the reaction Mo((CH3)3CN)2(N(CH3)2)2* → Mo((CH3)3CN)2(CH3NCH2)(N(CH3)2)* + H* on Mo(321) precovered with 7.8 O per nm² (1.67 nm² cell) was studied in optB88-vdW//rev-vdW-DF2 (remark: the same calculation in rev-vdW-DF2 missed its lab check on clean surfaces' barriers; the layer rearranges into a higher form than its reference, and a lower one may exist; it may split as it lands), where its Ea from the adsorbed reactant equals 0.95 eV.
the dissociation of adsorbed CH₄ into adsorbed CH₃ and adsorbed H on the Si-terminated (110) surface of Mo₃Si precovered with 7.4 CH₃ per nm² (1.35 nm² surface supercell) was studied in rev-vdW-DF2 (remark: this method missed its lab check on clean surfaces' barriers; the layer has a lower arrangement that the search missed; the barrier may be too high, as the path starts above the reactants' lowest state; the layer rearranges into a higher form than its reference, and a lower one may exist), where its Ea from the adsorbed reactant equals 1.28 eV, its TS energy vs. gas-phase reactant equals 1.16 eV and its transition-state energy relative to that on the clean surface, both referenced to the gas phase equals 0.25 eV.